hydroxylated monoclinic HfO2(-111), with 2.3 terminal OH, 2.3 bridging OH and 2.3 H2O per nm², surface Hf atom (bonded to 6 O, and to N of the adsorbate; 1.9 Å below the adsorbate-free surface's top heavy atom) beside intact adsorbed Hf(NMe2)4, coverage 0.76 per nm² by r²SCAN ΔSCF on r²SCAN+rVV10 geometries (remark: its lab check passed, but had no case like this; its calibration, in a metal, may not carry over; at best metastable, as a reacted form is lower; a bond of the surface opens; less sure for a transition metal in a compound) → Hf 4f7/2 core ionization energy (relative to the vacuum level of the surface with no adsorbate, calibrated using one experimental peak) 20.92 eV